{"formula": "PdO2", "sg": "Pa-3", "case": "(111) surface, slab: large", "xc": "r²SCAN", "DFT-r2SCAN OOH adsorption energy [eV]": 3.98}